DFT results

At the DFT (PBEsol) level, SrBaZr2O6 (P4/mmm) (+2.25% shear strain between [001] and [100]) (remark: doubtful) shows a hole effective mass mh* harmonically averaged over directions of 1.207 mₑ. According to r2SCAN meta-GGA, Sr2MgGe2O7 (P-421m) (+0.5% uniaxial strain along [001]) (remark: doubtful) has a hole effective mass mh* harmonically averaged over directions of 6.317 mₑ. At the rSCAN level, a two-dimensional structure of SnPtS2Se2 shows a hole effective mass mh* harmonically averaged over directions of 0.406 mₑ. According to DFT-LDA, Ga2AlN3 (Cmc21) (-2.4% biaxial strain in the (001) plane, other dimensions held) has a hole effective mass mh* harmonically averaged over directions of 0.615 mₑ.